With PBEsol, we obtain for the band of the N-H stretch of hydrogen-bonded NH bonded to Hf and Si (one mode per cell) at the reacting site after the step N-H* + HfCl4 → N-HfCl3* + HCl on β-Si3N4(10-10) with 4.5 NH2 and 4.5 NH per nm² (1.3 nm² cell) (remark: such values missed their lab check in r2SCAN+rVV10; the product may have lower forms) a band position (harmonic approximation) of 3231 cm^-1.

With optB86b-vdW on r2SCAN geometries, we obtain for Nb migration by the vacancy mechanism in Mo3Al (space group Pm-3n) (on Mo's site, paired with a vacancy of Mo) (remark: the same calculation in r2SCAN missed its lab check; an upper bound) a Q at fixed vacancy concentration of 3.31 eV.